With HSE06 band edges on the r2SCAN+rVV10 line-up, we obtain for a shorted capacitor of tetragonal (P4mm) PbTiO3 (001) between Pt(001) electrodes (13 cation planes thick, ending in PbO, fcc Pt strained to fit the film, abrupt single-domain model) (remark: this method missed its lab check) an electron injection barrier at the electrode from which the polarization points away of 1.73 eV, an electron barrier height for polarization directed toward the interface of 1.39 eV, a depth of the valence-band maximum below the electrode Fermi level (P away from the interface) of 1.20 eV and a hole SBH at the interface on the head side of the polarization vector of 1.55 eV.

With HSE06 band edges on the r2SCAN+rVV10 line-up, we obtain for a shorted FeCAP made of (001)-oriented Pca21 Hf0.5Zr0.5O2 and W(110) electrodes (abrupt-interface single-domain slab with 8 cation planes, ordered cation arrangement, film lattice imposed in plane on bcc W, zero of polarization at cubic fluorite, 1/6 O inserted at the top interface per topmost cation, P toward the top electrode) (remark: this method missed its lab check) an electron injection barrier at the electrode from which the polarization points away of 2.04 eV, an electron barrier height for polarization directed toward the interface of 2.30 eV, a depth of the valence-band maximum below the electrode Fermi level (P away from the interface) of 3.73 eV and a hole SBH at the interface on the head side of the polarization vector of 3.47 eV.

With r2SCAN+rVV10, we obtain for a shorted MIM capacitor with a wurtzite Al0.67Sc0.33N(0001) dielectric and Pt(111) electrodes (8 cation planes thick, ordered alloy with zigzag chains of the rarer cation, fcc Pt strained to fit the film, abrupt single-domain model, with Al in place of all the outermost cations at its top interface, polarized away from the top interface) (remark: the same calculation in HSE06 missed its lab check) an electron injection barrier at the electrode from which the polarization points away of 1.96 eV, an electron barrier height for polarization directed toward the interface of 2.18 eV, a depth of the valence-band maximum below the electrode Fermi level (P away from the interface) of 1.35 eV and a hole SBH at the interface on the head side of the polarization vector of 1.13 eV.